{"formula": "WSeS", "sg": "C2/m", "case": "Br replacing S (Br(S)) (site 1 of 2), 1 in 8", "xc": "RPBE", "remark": "doubtful: it includes the strain energy of another functional's geometry", "substitution energy E_sub [eV]": 2.17}
{"formula": "AgAu", "sg": "R-3m", "case": "Cd substituting for Ag, 1 in 16", "xc": "optB88-vdW", "remark": "doubtful: it includes the strain energy of another functional's geometry", "substitution energy E_sub [eV]": -0.29}
{"formula": "Hf₄CN₂", "sg": "I4̄m2", "case": "Sn replacing Hf (Sn(Hf)) (4-fold site), 1 in 20", "xc": "r²SCAN+D3(BJ)-ATM", "substitution energy E_sub [eV]": 3.85}
{"formula": "cotunnite-type CaH₂", "case": "Sb replacing Ca (Sb(Ca)), 1 in 8", "xc": "WC", "remark": "doubtful: it includes the strain energy of another functional's geometry", "substitution energy E_sub [eV]": 4.84}
{"formula": "ordered CdSe₀.₅Te₀.₅", "sg": "P4̄m2", "case": "As replacing Te (As(Te)), under -2.4% of biaxial strain in the (001) plane, 1 in 8", "xc": "PBEsol+D3(BJ)", "remark": "doubtful: it includes the strain energy of another functional's geometry", "substitution energy E_sub [eV]": 1.33}
{"formula": "cubic SnTe", "case": "In replacing Sn (In(Sn)), 1 in 16", "xc": "MACE-MPA-0 (machine-learned potential)", "substitution energy E_sub [eV]": 0.00}
{"formula": "CsBi₂", "sg": "Fd3̄m", "case": "Cd replacing Bi (Cd(Bi)), 1 in 16", "xc": "DFT (LDA)", "remark": "doubtful: it includes the strain energy of another functional's geometry", "substitution energy E_sub [eV]": 0.52}
{"formula": "YAuGe", "sg": "Cmc2₁", "case": "Zr replacing Y (Zr(Y)), 1 in 8", "xc": "PET-OMat-S (machine-learned potential)", "substitution energy E_sub [eV]": 1.25}
{"formula": "TaWC", "sg": "P3m1", "case": "O replacing C (O(C)), 1 in 9", "xc": "DFT-PBE", "remark": "doubtful: it includes the strain energy of another functional's geometry", "substitution energy E_sub [eV]": 0.05}
{"formula": "wurtzite AlN", "case": "S replacing N (S(N)), 1 in 24", "xc": "DFT (LDA)", "remark": "doubtful: it includes the strain energy of another functional's geometry", "substitution energy E_sub [eV]": 4.87}
{"formula": "ordered Cd₀.₈₇₅Hg₀.₁₂₅Se₀.₇₅Te₀.₂₅", "sg": "Amm2", "case": "As replacing Se (As(Se)) (site 4 of 4), 1 in 12", "xc": "rev-vdW-DF2", "remark": "doubtful: it includes the strain energy of another functional's geometry", "substitution energy E_sub [eV]": 1.91}
{"formula": "α-Ta₂C", "case": "B replacing C (B(C)), 1 in 9", "xc": "DFT-PBE", "remark": "doubtful: it includes the strain energy of another functional's geometry", "substitution energy E_sub [eV]": 0.65}
{"formula": "HfSn₂S₅Se", "sg": "P3m1", "case": "Sb replacing Se (Sb(Se)), 1 in 4", "xc": "DFT (LDA)", "remark": "doubtful: it includes the strain energy of another functional's geometry", "substitution energy E_sub [eV]": 1.32}
{"formula": "ZrMoS₄", "sg": "P6̄m2", "case": "Ti replacing Zr (Ti(Zr)), 1 in 4", "xc": "SevenNet-0 (machine-learned potential)", "remark": "doubtful: it includes the strain energy of another functional's geometry", "substitution energy E_sub [eV]": 0.16}
{"formula": "ordered PtSSe₀.₅Te₀.₅", "sg": "P3m1", "case": "P replacing Se (P(Se)), 1 in 4", "xc": "rev-vdW-DF2", "substitution energy E_sub [eV]": 0.16}
{"formula": "ordered Bi₂Te₀.₂₅Se₀.₇₅", "sg": "P3m1", "case": "Sn replacing Bi (Sn(Bi)) (site 6 of 8), 1 in 32", "xc": "PET-OMat-S (machine-learned potential)", "remark": "doubtful: it includes the strain energy of another functional's geometry", "substitution energy E_sub [eV]": 0.49}
{"formula": "Ba₂LaSbO₆", "sg": "R3̄", "case": "Mg replacing La (Mg(La)), 1 in 4", "xc": "DFT-PBEsol", "substitution energy E_sub [eV]": 4.35}
{"formula": "TaSi₂", "sg": "P3₂12", "case": "As replacing Si (As(Si)), 1 in 18", "xc": "PET-MAD-S 1.6 (machine-learned potential)", "substitution energy E_sub [eV]": 0.38}
{"formula": "fluorite-type AuGa₂", "case": "Hg replacing Ga (Hg(Ga)), 1 in 16", "xc": "DFT (r2SCAN)", "substitution energy E_sub [eV]": 0.75}
{"formula": "GeSi₅", "sg": "P1̄", "case": "P replacing Ge (P(Ge)), 1 in 4", "xc": "DFT-PBEsol", "substitution energy E_sub [eV]": 0.09}
{"formula": "TiNbB₂", "sg": "Amm2", "case": "Zr replacing Nb (Zr(Nb)), 1 in 7", "xc": "DFT (LDA)", "remark": "doubtful: it includes the strain energy of another functional's geometry", "substitution energy E_sub [eV]": 0.60}
{"formula": "NiCuZn₂", "sg": "Pmmm", "case": "Fe replacing Ni (Fe(Ni)), under -2.4% of biaxial strain in the (010) plane ({001} on the underlying tetragonal axes), 1 in 8", "xc": "DFT-PBEsol", "remark": "doubtful: it includes the strain energy of another functional's geometry", "substitution energy E_sub [eV]": 0.87}
{"formula": "AuCu₃Sn₄", "sg": "P3̄m1", "case": "Fe replacing Cu (Fe(Cu)) (next to 1 Au, 1 Cu and 6 Sn), 1 in 12", "xc": "r²SCAN+rVV10", "remark": "doubtful: it includes the strain energy of another functional's geometry", "substitution energy E_sub [eV]": 0.65}
{"formula": "Co₅O₈", "sg": "F4̄3m", "case": "Zn replacing Co (Zn(Co)) (4-fold site), 1 in 10", "xc": "DFT-PBEsol", "substitution energy E_sub [eV]": -1.22}